Simulation summary

1. AgInSn in F-43m: SCAN density of states within about 0.2 eV of the Fermi energy 0.276 states/eV per atom, mean carrier speed at the Fermi energy 10.29 10⁵ m/s